DFT results

Sc3Ag2In (P4/mmm), on the lattice of Sc3Zn2In by PBEsol → N(E) within ~0.2 eV of EF 0.865 states/eV per atom, isotropic shear modulus μ (Hill approximation) 37.31 GPa, polycrystalline Young's modulus (Hill) 100.1 GPa, elastic stiffness coefficient c11 134.0 GPa, elastic stiffness coefficient c12 82.02 GPa, elastic stiffness coefficient c13 98.20 GPa
CoAu5Ga2Bi2 (P3m1) by MACE-MPA-0 (machine-learned potential) (remark: without LO-TO splitting) → highest Γ-point phonon frequency 163 cm^-1
Cr2NiAu (P4/mmm), +2.4% uniaxial strain along [110], other dimensions held by HSE06 (remark: doubtful) → strain energy per atom 3.386 meV per atom, uniaxial normal stress (compression negative) 2.982 GPa
HfVSn2S8 (P3m1), spins ferromagnetic by LDA → net magnetic moment μ 0.08 Bohr magnetons per atom
C14H8S6 (P21/c), at 3 GPa by r²SCAN+D4 → directionally averaged hole effective mass (harmonic mean) 1.758 m0
Ba3ZnSe4 (R-3c) by evGW@r²SCAN → computed lowest direct bandgap 3.213 eV, median optical transition energy 7.014 eV
Co2Pt7 (P-31m) by LDA → net magnetic moment μ 0.64 Bohr magnetons per atom
Fe2MnNi (Fm-3m) by PBEsol+SOC → computed bandgap energy 0.00 eV
ScPb2NbO6 (Amm2) by PBEsol → transverse wave speed cT in a polycrystalline solid 2.503 km s⁻¹, Debye temperature derived from elastic moduli 347.9 K
Fe3As2O8 (P-1), +2% biaxial strain in the (001) plane by optB88-vdW+U → net magnetic moment μ 0.92 Bohr magnetons per atom
VPtGa (Cmcm), -4.5% uniaxial strain along [010], other dimensions held by r2SCAN → N(E) within ~0.4 eV of EF 0.619 states/eV per atom, highest spin moment of any atom 1.687 μ_B
Ga6AsSb5 (C222) by r2SCAN → atomic volume 27.8 A^3/atom